Task: estimate the r2SCAN+rVV10 result for a La-for-Mo substitution in hexagonal MoTe₂.
Answer: Bader charge of the La atom (defect charge -2) 1.36 e and Bader charge of the La atom (defect charge -3) 1.34 e

Q: What does rev-vdW-DF2 give for free-standing 2H-WS₂ monolayer with Zn at the S site?
A: The most stable charge with Fermi level in mid gap is 0.00 e.

Q: What does DFT-r2SCAN give for O vacancy with added H near the amorphous HfO₂/amorphous Al₂O₃ interface (5.0 Å from interface 1 on the amorphous Al₂O₃ side) (remark: one site in one model; the glass itself may hold the carrier; the same calculation in HSE06 missed its lab check)?
A: The transition level above valence band of amorphous HfO2 (+1/-1) is 3.85 eV.

Task: estimate the LAK on r2SCAN geometries result for an O atom (bonded to 1 In, 1 Ga and 2 Zn; 2.68 Å from the defect) at an O vacancy holding one H (charge +1; as H on metal; the missing O was bonded to 1 In, 1 Ga and 2 Zn; nearest metals In at 2.0 Å, Zn at 2.1 Å, Zn at 2.3 Å, Ga at 2.5 Å and In at 3.6 Å) in amorphous In-Ga-Zn oxide (In:Ga:Zn = 3:2:1) (remark: such values missed their lab check; a learned potential made the glass; includes a lasting rearrangement of the glass).
Answer: quadrupole coupling C_Q of ¹⁷O -3.88 MHz

Task: estimate the DFT-HSE06 result for a Gd-for-Pb substitution in antiferroelectric PbZrO₃ (on the 4h site with 8 O neighbours at a mean 2.73 Å, elemental reservoirs) (remark: the guest's 4f shell is frozen; not checked against measurements).
Answer: formation energy with Fermi level in mid gap -5.82 eV, most stable charge with Fermi level in mid gap 1 e, formation energy with Fermi level at valence band top (charge +1) -7.78 eV and formation energy with Fermi level at valence band top (charge -1) -0.48 eV

Task: estimate the r2SCAN+rVV10 result for cluster of 4 Sb atoms on Rh(111) (lowest-energy structure found, unreacted with the surface) (remark: this method missed its lab check; the program warned about an electronic state; the slab's magnetism may be an artefact).
Answer: binding energy per atom against isolated adatoms (positive if bound) -0.04 eV, energy to detach one atom as an isolated adatom -0.13 eV, binding energy per atom against free atoms (positive if bound) 4.73 eV and energy to split into adsorbed clusters of 2 and 2 atoms -0.16 eV

Task: estimate the CCSD(T)//ωB97X-D3(BJ) result for the gas-phase dissociative electron attachment e⁻ + YCl2(NEtMe) → YCl(NEtMe) + Cl⁻ (remark: not checked against measurements).
Answer: thermochemical threshold energy at 0 K 1.83 eV

Task: estimate the DFT-r2SCAN result for an O atom (bonded to 1 In and 3 Zn; 2.95 Å from the defect) at interstitial H (charge -1; as H on metal; nearest metals Zn at 1.6 Å, In at 2.0 Å, In at 2.7 Å, Zn at 2.7 Å and Zn at 2.8 Å) in amorphous InZnO_x (In/Zn = 1/1) (remark: not checked against measurements; a learned potential made the glass; usually not the lowest form at this charge; includes a lasting rearrangement of the glass; without the cell's charged background, about 0.2 eV higher per unit of positive charge; with the core hole its sign may differ).
Answer: initial-state O 1s binding-energy shift (relative to its element's mean in the defect-free film) 0.25 eV and initial-state O 1s binding-energy shift (relative to the same atom without the defect) 0.35 eV

Task: estimate the optB88-vdW on rev-vdW-DF2 geometries result for an ordered monolayer of the thiol C11H22S (R-SH → RS* + ½ H2, R = undec-10-enyl) on clean RuAl(110) (2-molecule cell, 3.19 molecules/nm²) (remark: this kind of calculation missed its lab check; r2SCAN+rVV10's magnetism here may be an artefact; such changes were mostly too negative; noisy by about 0.05 eV).
Answer: change in work function on coating -0.91 eV

Task: estimate the HSE06 ΔSCF on r2SCAN geometries result for an In atom (with a share of the trapped electrons; neighbours O at 2.08, 2.17, 2.23 and 2.39 Å; nearest metal In at 2.96 Å; 3.98 Å from the defect) at an O vacancy holding one H (charge -1; as H on metal; the missing O was bonded to 4 Zn; nearest metals Zn at 1.8 Å, Zn at 1.9 Å, Zn at 2.1 Å, Zn at 2.1 Å and Ga at 3.5 Å) in amorphous In-Ga-Zn oxide (In:Ga:Zn = 5:1:6) (remark: not checked against measurements; a learned potential made the glass; it may ionize in a larger cell; metals trap two of the electrons, and in HSE06 such forms are almost never as stable as charge +1; without the cell's charged background, about 0.2 eV higher per unit of positive charge).
Answer: core-level In 3d binding-energy shift (relative to its element's mean in the defect-free film) -1.07 eV

Q: What does r2SCAN+rVV10 give for Sr-doped polar orthorhombic HfO₂ (Pca2₁) with Sr on 6.25% of cation sites and charge-compensating vacancies on 3.12% of O sites (epitaxially strained to the (001) plane of the polar phase at +2% biaxial strain, in its own lowest-energy orientation, single Hf₃₀Sr₂O₆₂ SQS) (remark: not checked against measurements)?
A: The energy relative to the polar Pca21 film is -19.1 meV per formula unit.

Task: estimate the DFT-HSE06 result for C_Hf point defect close to the interface of amorphous HfO₂ on amorphous SiO₂ (interface 2, depth 0.1 Å into a-SiO₂, 7 oxygen neighbors) (remark: one site in one model; a metastable level; includes a wider rearrangement of the stack; not converged with the cell's size; this method missed its lab check).
Answer: transition level above valence band of amorphous SiO2 (-3/-4) 4.68 eV and transition level below conduction band of amorphous SiO2 (-3/-4) 2.80 eV